r2SCAN gives tetragonal ScPd9In2 (#123) a NN Pd–Pd separation of 2.81 Å, a minimum scandium–palladium bond distance d_min of 2.81 Å and a minimum palladium–indium bond distance d_min of 2.82 Å.
r2SCAN predicts that Ba2ZnAmO6 (Fm-3m) has a minimum americium–oxygen bond distance d_min of 2.07 Å, a minimum zinc–oxygen bond distance d_min of 2.11 Å and a minimum barium–oxygen bond distance d_min of 2.95 Å.
r2SCAN predicts that orthorhombic ScMoFe (#74) has a NN Mo–Mo separation of 2.56 Å, a minimum molybdenum–iron bond distance d_min of 2.60 Å and a minimum scandium–iron bond distance d_min of 3.02 Å.
r2SCAN predicts that hexagonal Mg3IrIn3 (#194) has a minimum iridium–indium bond distance d_min of 2.77 Å and a minimum magnesium–iridium bond distance d_min of 2.77 Å.